First-principles data

* OH-terminated α-cristobalite SiO2(101) bearing 4.9 single Si–OH groups per square nanometer, C atom (in C12H15HfO; bonded to 3 H and C; one of 2 alike) of the adsorbed product of the step O-Hf(MeCp)2(OMe)* + H2O + H2O → O-Hf(MeCp)2(OH)* + MeOH + H2O (earlier: Hf(MeCp)2Me(OMe) binds at O-H and loses Me as CH4), surface coverage 0.61 nm⁻²: HSE06 ΔSCF on r2SCAN+rVV10 geometries (remark: not checked against measurements; the product may have lower forms) core-level C 1s binding-energy shift (relative to C bonded to 3 H and C in gaseous Hf(MeCp)2Me(OMe)) 0.27 eV
* adsorbate-free CoSi2(111) cut to expose an intact Si-Co-Si sandwich layer, C atom (bonded to 3 H and Si; one of 3 alike) of intact adsorbed SiMe3(NMe2), surface coverage 0.91 nm⁻²: RPBE ΔSCF on r2SCAN+rVV10 geometries (remark: not checked against measurements; the hole is probably overscreened in this small cell) C 1s core-level shift vs. C bound to 3 H and Si in gas-phase DMATMS after adding the work function of the adsorbate-free surface -0.20 eV
* clean (0001) face of Al2O3 in the alpha phase, C atom (bonded to 3 H and N; one of 2 alike) of intact adsorbed HNMe2, surface coverage 0.73 nm⁻²: r2SCAN ΔSCF on r2SCAN+rVV10 geometries (remark: not checked against measurements) core-level C 1s binding-energy shift (relative to C bonded to 3 H and N in gaseous HNMe2) 0.32 eV, initial-state part of the C 1s shift (relative to C bonded to 3 H and N in gaseous HNMe2) 1.27 eV, final-state (screening) part of the C 1s shift (relative to C bonded to 3 H and N in gaseous HNMe2) -0.95 eV
* F–Si(100)(2×1) with one Si–F bond per dimer atom, C atom (in C7H5CoO2; bonded to O and Co) of reacted CoCp(CO)2 (inserted into a surface Si-Si bond), surface coverage 0.85 nm⁻²: r2SCAN ΔSCF on r2SCAN+rVV10 geometries (remark: not checked against measurements; other products may be lower; less sure, as electrons probably drifted into a level that the hole pulls down) core-level C 1s binding-energy shift (relative to C bonded to O and Co in gaseous CoCp(CO)2) -0.52 eV, final-state (screening) part of the C 1s shift (relative to C bonded to O and Co in gaseous CoCp(CO)2) -1.59 eV
* Ru(0001), with a quarter layer of O in hcp hollows (2×2), C atom (in C2H6NSi; bonded to 3 H and N; one of 2 alike) of reacted SiH3(NMe2) (split into C2H7NSi (on Ru) and 2 × H (on Ru)), coverage 0.99 per nm²: r2SCAN ΔSCF on r2SCAN+rVV10 geometries (remark: not checked against measurements; other products may be lower; the hole is probably overscreened in this small cell) core-level C 1s binding-energy shift (relative to C bonded to 3 H and N in gaseous SiH3(NMe2), after adding the adsorbate-free surface's work function) -0.41 eV, final-state (screening) part of the C 1s shift (relative to C bonded to 3 H and N in gaseous SiH3(NMe2), after adding the adsorbate-free surface's work function) -1.64 eV
* bare Mo(110), C atom (in C8H10O2Ru; bonded to 3 C and Ru; one of 2 alike) of reacted tricarbonyl(2,3-dimethylbutadiene)ruthenium (split into C8H10O2Ru (on Mo) and CO (on Mo)), coverage 0.89 per nm²: PBEsol ΔSCF on r2SCAN+rVV10 geometries (remark: not checked against measurements; other products may be lower; a charge-transfer final state, so the main line may lie higher) core-level C 1s binding-energy shift (relative to C bonded to 3 C and Ru in gaseous Ru(dmbd)(CO)3, after adding the adsorbate-free surface's work function) -1.55 eV
* nitrided SiO2 on the polar faces of 4H-SiC, C atom (bonded to 1 C at 1.67 Å and 3 Si at 1.89 to 1.92 Å; 0.0 Å from the defect's centre; at the interface at the Si face (0001) of 4H-SiC) at a C dangling bond (backed by three Si, a C adatom over a second-layer C) (charge +1; at the interface at the Si face (0001) of 4H-SiC) in a stack: HSE06 ΔSCF (remark: atoms' shifts narrowly missed their lab check; one small model of the interface) C 1s core-level shift relative to the mean binding energy inside defect-free 4H-SiC 2.18 eV
* clean Al(111), C atom (in C8H10O2Ru; bonded to 3 H and C; one of 2 alike) of the adsorbed product of the step Ru(dmbd)(CO)3 → Ru(dmbd)(CO)2* + CO* (dmbd = 2,3-dimethylbutadiene), surface coverage 0.91 nm⁻²: PBEsol ΔSCF on r2SCAN+rVV10 geometries (remark: not checked against measurements; the product may have lower forms) core-level C 1s binding-energy shift (relative to C bonded to 3 H and C in gaseous Ru(dmbd)(CO)3, after adding the adsorbate-free surface's work function) -1.71 eV
* hydroxylated (-111) face of monoclinic-phase HfO2 bearing 2.3 terminal and 2.3 bridging OH groups per square nanometer, C atom (in C4H12NSi; bonded to 3 H and Si; one of 2 alike) of the adsorbed product of the step O-H* + SiMe2(NMe2)2 → O-SiMe2(NMe2)* + HNMe2, surface coverage 0.76 nm⁻²: r2SCAN ΔSCF on r2SCAN+rVV10 geometries (remark: not checked against measurements; the product may have lower forms) C 1s core-level shift with respect to C bound to 3 H and Si in gaseous bis(dimethylamino)dimethylsilane -0.23 eV, initial-state component of the C 1s chemical shift with respect to C with one Si and 3 H neighbours in bis(dimethylamino)dimethylsilane vapour 0.59 eV, relaxation part of the C 1s BE shift with respect to C bonded to 3 H and one Si in gas-phase BDMADMS -0.82 eV